DFT results

Calculations on tetragonal Nb3Se2 (I4/mmm, #139) with rev-vdW-DF2 yield a formation energy from the elements of -0.62 eV/atom.
With DFT (PBEsol), we obtain for AlTiNbO6 (I4) a formation energy from the elements of -2.87 eV/atom.
Calculations on orthorhombic C2CuN4Sm (Pbcn, #60) with r2SCAN meta-GGA yield a formation energy from the elements of -0.47 eV/atom.
Calculations on orthorhombic Ac2Te3 (Pnma, #62) with r²SCAN+rVV10 yield a formation energy from the elements of -1.92 eV/atom.
Calculations on monoclinic BiO5PbV (C2/m, #12) with r2SCAN meta-GGA yield a formation energy from the elements of -1.94 eV/atom.
Calculations on AgAl5S8 (P-42m) with r²SCAN+rVV10 yield a formation energy from the elements of -1.13 eV/atom.
With r2SCAN meta-GGA, we obtain for hexagonal CaCu2LaSi3SrZn (P6_3mc, #186) a formation energy from the elements of -0.55 eV/atom.
Calculations on monoclinic N2SiSr (P2_1/c, #14) with r²SCAN+rVV10 yield a formation energy from the elements of -1.46 eV/atom.
With r2SCAN meta-GGA, we obtain for Ca2As2O7 (P-1) a formation energy from the elements of -2.28 eV/atom.
Calculations on rhombohedral Co2Fe3MnSi2 (R3m, #160) with r2SCAN meta-GGA yield a formation energy from the elements of -0.31 eV/atom.
With r2SCAN meta-GGA, we obtain for orthorhombic B4FePr (Pbam, #55) a formation energy from the elements of -0.40 eV/atom.
Calculations on monoclinic BaF5In (P2_1/c, #14) with r2SCAN meta-GGA yield a formation energy from the elements of -3.43 eV/atom.
Calculations on trigonal Li6PZn2 (P-3m1, #164) with r2SCAN meta-GGA yield a formation energy from the elements of -0.42 eV/atom.
With r2SCAN meta-GGA, we obtain for cubic BeRh3Y (Pm-3m, #221) a formation energy from the elements of -0.58 eV/atom.
Calculations on rhombohedral Ga4Hf2N10NaSc3 (R3m, #160) with r2SCAN meta-GGA yield a formation energy from the elements of -1.39 eV/atom.
Calculations on rhombohedral As2CdK4 (R-3m, #166) with r²SCAN+rVV10 yield a formation energy from the elements of -0.53 eV/atom.